crystal, symmetry, system, method, remark, result, measured
copper indium gallium oxide (Cu2InGaO4), Pmma, "neutral In vacancy, 32-atom supercell", r2SCAN meta-GGA, -, net spin moment of the cell 3 μB; largest spin moment on one atom 0.270 μB, -
hafnium titanium carbide (Hf2TiC3), P-3m1, "neutral O interstitial, 24-atom cell, chemical potentials of the pure elements", r2SCAN meta-GGA, doubtful, formation energy 1.0 eV, -
TaMoN2, P-3m1, "neutral Ta-on-Mo antisite, 36-atom cell, from the pure elements", PET-OMat-S (machine-learned potential), -, formation energy -1.1 eV, -
niobium selenide (NbSe2), R-3m, "ultrathin sheet, 3-layer", PBE+D3(BJ), -, calculated band gap 0.0 eV, "bulk NbSe2 (trigonal prismatic polymorph): band gap = 0 eV (a metal, no gap)"
tetragonal SrHfO3, -, -, r2SCAN meta-GGA, -, calculated band gap 4.7 eV, "SrHfO3 (cubic perovskite, Pm-3m): band gap = 6.1 eV"
Pd-Ni-Bi compound PdNiBi2, P-3m1, -, MACE-MPA-0 (machine-learned potential), -, elastic constant C44 42.15 GPa, -
tantalum vanadium oxide (TaVO5), P2_1/m, -, HSE06 hybrid DFT, -, calculated band gap 3.3 eV, -
indium gallium aluminum oxide (InGa2AlO6), R3, "neutral Al vacancy, 40-atom cell, chemical potentials of the pure elements", DFT (PBE), doubtful: it includes the strain energy of another functional's geometry, formation energy 12.0 eV, -
gallium indium oxide (GaInO3), R-3, "(0001) surface plane, 4.7 Å thick film", MACE-MPA-0+D3(BJ) (machine-learned potential), -, surface energy 1.6 J/m², -
Si7CGe6, P1, "neutral Ge vacancy (site 2 of 6), 28-atom cell, chemical potentials of the pure elements", DFT-LDA, -, formation energy 2.4 eV, -
ZnNi3TiSiO8, R3m, -, DFT (PBEsol), -, electron effective mass 2.03 electron masses, -
Nb12Al2GaSn, Fm-3, -, r2SCAN meta-GGA, -, volume 18 Å³ per atom, -
GaAl2P3, Imm2, "(010) surface, 17.5 Å film", DFT-LDA, -, surface energy 1.1 J/m², -
Sc-Al-Ga compound ScAlGa, Imma, -, PET-OMAD-S (machine-learned potential), -, shear modulus (Hill average) 59.70 GPa; Young's modulus (Hill average) 145.1 GPa; highest zone-centre vibration of the computed cell 428.5 cm⁻¹; energy of mixing from ScAl2 and ScGa2 in the Fd-3m structure -20.47 meV/atom; Poisson's ratio (Hill average) 0.215; longitudinal speed of sound in a polycrystal 6.004 km/s, -
Pt-Ni-Al compound Pt3NiAl4, R3, -, r2SCAN meta-GGA, doubtful, density of states within about 0.4 eV of the Fermi level 0.184 states/eV per atom, -
indium nitride (InN), -, "(110) surface slab, roughly 8 Å in thickness, outermost In sites occupied by Y", DFT (PBEsol), -, work function 2.9 eV, -
yttrium scandium aluminum nitride (Y2Sc3AlN6), C2/m, "(010) surface plane, 4.9 Å thick film", DFT (PBE), -, mean distance to the nearest neighbour 2.169 Å; distance between the film's outermost nuclei 3.267 Å; shortest distance between two atoms 2.104 Å, -
titanium iridium oxide (TiIrO4), P-42_1m, "neutral O vacancy (next to 1 Ir and 2 Ti), 24-atom cell, chemical potentials of the pure elements", r2SCAN meta-GGA, -, formation energy 3.5 eV, -
hafnium tantalum silicide (HfTaSi), Amm2, "(010) surface plane, 7.1 Å thick film", DFT (PBEsol), -, calculated band gap 0.0 eV, -
Nb3BC, Pmc2_1, -, PET-OMAD-S (machine-learned potential), -, volume 12 Å³ per atom, -
hafnium carbide (HfC), P6_3mc, "substitutional N impurity at the C site (site 1 of 2), 25% N substitution", TPSS, doubtful, calculated widest gap near the Fermi level 0.744 eV, -
thorium boride (ThB6), Pm-3m, "(311) surface plane, 6.2 Å thick film", r2SCAN meta-GGA, -, surface energy 2.2 J/m², -
copper selenide (Cu3Se2), Cm, "substitutional Cl impurity at the Se site, site fraction 1/12", SCAN, doubtful: it includes the strain energy of another functional's geometry, substitution energy -0.3 eV, -
BaS2, C2/c, "(010) surface, 9.6 Å film", HSE06@PBE, -, ionization energy 5.0 eV, -